Computed values

Y2Ag2Se3S (Cm), at 4 GPa by DFT (PBEsol) -> atomic volume 22.4 Å³/atom